First-principles data

When the aqueous cleavage of the Ge-H bond of Ge(SiH3)(OH)2-H (a cluster model of SiGe) by OH⁻ (3 further explicit waters, etchant at 1 mol/L, associative path) is calculated with r²SCAN-D4/SMD//B3LYP-D4 (remark: this method missed its lab check), the Gibbs free energy change from the separated reactants to the product complex at 25 °C is -22.6 kJ mol⁻¹.
We ran DLPNO-CCSD(T)/CBS//B3LYP-D4 plus ωB97M-V/SMD solvation on the aqueous cleavage of the Si-F bond of Si(OSiH3)(OH)2-F (a cluster model of fluorinated SiO2) by water (3 further explicit waters, in pure water, associative path) (remark: this method missed its lab check) and found that its Gibbs free energy change from the separated reactants to the product complex at 25 °C is 37.3 kJ mol⁻¹.
When the aqueous cleavage of the B-O bond of B(OH)2-OSi(OH)3 (a cluster model of borosilicate glass) by HF2⁻ (3 further explicit waters, etchant at 1 mol/L, associative path) is calculated with ωB97M-V/SMD//B3LYP-D4 (remark: this method missed its lab check), the Gibbs free energy change from the separated reactants to the product complex at 25 °C is 9.4 kJ mol⁻¹.
When the aqueous cleavage of the Ge-O bond of Ge(OH)3-OH by HF with H3O⁺ (3 further explicit waters, etchant at 1 mol/L, its parts already together, associative path) is calculated with ωB97M-V/C-PCM//B3LYP-D4 (remark: this method missed its lab check), the Gibbs free energy change from the separated reactants to the product complex at 25 °C is 12.0 kJ mol⁻¹.